Computed values

Calculations on CH$_{3}$CH$_{2}$CH$_{2}$CH$_{2}$* → CH$_{3}$CH$_{2}$CHCH$_{2}$* + H* on Ru(10-15) with RPBE//rev-vdW-DF2 yield an activation barrier from the adsorbed reactant of 0.09 eV.
Calculations on c-[C(CH$_{3}$)(O)CHCHCHCHCH]* → CH$_{3}$C(O)CHCHCHCHCH* on Mo(110) with rev-vdW-DF2 (remark: this method missed its lab check) yield an activation barrier from the adsorbed reactant of 0.47 eV.